Calculated properties

Calculations on the recoil ejection of H from the surface of (110)-oriented Si slab with each top Si atom singly terminated by H (kick 50° from the outward normal at a random open azimuth to the outermost H, which has 1 H-Si bond to the surface, 1.25 nm² cell at 0 K) with DFT-r2SCAN yield a hydrogen–silicon bond length to the surface before the kick of 1.49 Å and a net atomic charge from Bader analysis of the H atom about to be kicked of -0.61 e.